DFT results

We ran rev-vdW-DF2 on the band of the rock of CH3 bonded to O (6 modes per cell) at the reacting site after the step O-H* + Si(nPr)(OMe)3 → O-Si(OMe)3* + C3H8 on amorphous SiO2 with 4.1 OH per nm² (1.5 nm² cell) (remark: such values missed their lab check in r2SCAN+rVV10; one small patch, and a learned potential made the glass; the product may have lower forms) and found that its harmonic band position averaged over modes with intensities as weights is 1164 cm^-1.
When the band of the wag of NH2 bonded to Si (the lower in wavenumber of 2 such; one mode per cell) at the reacting site after the step N-H* + SiMe3(NMe2) → N-SiMe3* + HNMe2 on Si(100)-(2×1) with coadsorbed NH₂ and H (one pair per dimer, all NH₂ along one edge of the dimer row) (supercell cross-section 1.2 nm²) is calculated with rev-vdW-DF2 (remark: the product may have lower forms), the harmonic frequency is 550 cm^-1.
When the band of the antisymmetric Hf-O stretch of O bonded to three Hf (mixed with the antisymmetric Hf-O stretch of O bonded to two Hf; skeletal bend at Hf bonded to seven O; one mode per cell) at the reacting site after the step (O)2HfCl2* + H2O → (O)2HfCl(OH)* + HCl (earlier: HfCl4 binds at O-H and loses Cl as HCl, then the grafted group loses Cl as HCl to another O-H) on OH-covered monoclinic HfO₂(-111) (2.3 terminal OH nm⁻², 2.3 bridging OH nm⁻²) (supercell cross-section 1.3 nm²) is calculated with r2SCAN+rVV10 (remark: such values missed their lab check in r2SCAN+rVV10; the product may have lower forms), the harmonic frequency is 846 cm^-1 and the harmonic band position after H → D exchange is 839 cm^-1.